We ran ωB97X-D3(BJ) on gaseous HONO⁺ (doublet, cation of: nitrous acid) and found that its ZPVE is 0.572 eV.
We ran ωB97X-D3(BJ) on gaseous Rh(hfac)(cod)⁻ (doublet, anion of: (1,5-cyclooctadiene)(hexafluoroacetylacetonato)rhodium) and found that its ZPVE is 6.801 eV.
We ran ωB97X-D3(BJ) on gaseous Zr(OEt)3⁻ (singlet, anion of: triethoxozirconium) and found that its ZPVE is 5.680 eV.
When gaseous nBuNH2 (name: butylamine) is calculated with ωB97X-D3(BJ), the ZPVE is 4.105 eV.